Computed values

an interstitial H2 molecule in amorphous In-Ga-Zn oxide (In:Ga:Zn = 2:2:1) (mean over sites beside voids) was studied in r2SCAN + transition-state theory (remark: a learned potential made the glass; not checked against measurements), where its log10 of the lowest-energy-barrier H2 hop rate per second at 100 °C (charge 0) equals 4.0, its log10 of the lowest-energy-barrier H2 hop rate per second at 250 °C (charge 0) equals 6.5 and its log10 of the lowest-energy-barrier H2 hop rate per second at 400 °C (charge 0) equals 7.8.

Within r2SCAN + transition-state theory, V_O in amorphous In-Hf-O (In:Hf = 5:1 at. ratio) (site average) (remark: a learned potential made the glass; not checked against measurements; leaves out hops that are too fast for the theory, which lowers the mean) is found to have a log10 k_hop(100 °C) in s⁻¹, minimum-E_m vacancy jump, vacancy charge +2 of 4.8, a log10 k_hop(250 °C) in s⁻¹, minimum-E_m vacancy jump, vacancy charge +2 of 7.0 and a log10 k_hop(400 °C) in s⁻¹, minimum-E_m vacancy jump, vacancy charge +2 of 8.1.

interstitial H in amorphous In-Mg oxide (In:Mg = 5:1) (mean over sites) was studied in DD-PBE0 + transition-state theory with r2SCAN prefactors (remark: a learned potential made the glass; not checked against measurements), where its base-10 logarithm of the transition-state-theory rate (per second) of the lowest-barrier proton migration step to another O, q = +1, 100 °C equals 5.7 and its base-10 logarithm of the transition-state-theory rate (per second) of the lowest-barrier proton migration step to another O, q = +1, 250 °C equals 7.8.

an interstitial O2 molecule in amorphous In-Ga-Zn oxide (In:Ga:Zn = 2:1:2) (mean over sites beside voids) was studied in HISS + transition-state theory with r2SCAN prefactors (remark: a learned potential made the glass; not checked against measurements; it may sooner change its charge at most sites; a lower hop is often missed; one hop doesn't show how mobile it is), where its log10 of the lowest-energy-barrier O2 hop rate per second at 100 °C (charge 0) equals -7.2, its log10 of the lowest-energy-barrier O2 hop rate per second at 250 °C (charge 0) equals -1.8 and its log10 of the lowest-energy-barrier O2 hop rate per second at 400 °C (charge 0) equals 1.3.